Calculated properties

formula	space group	theory	remark	net spin moment [Bohr magnetons per atom]
monoclinic V2GeAs3	C2/m	r²SCAN	the magnetic order is undecided	0.00
TiVO4	C2221	r²SCAN+U	-	0.17
hexagonal Tc3WC2	P6_3/mmc	r²SCAN	-	0.00
orthorhombic Ir12Sr4NaB12	F222	r²SCAN	-	0.00
monoclinic Nb4Cu4AgRb2Cs8AsTe20	C2	r²SCAN+rVV10	-	0.00
trigonal Hf2Sc3KN6	P-3m1	r²SCAN	-	0.00
monoclinic RuNi7Zr8Si8	Pm	r²SCAN	-	0.00
hexagonal Be4AgSbO7	P6_3mc	r²SCAN	-	0.00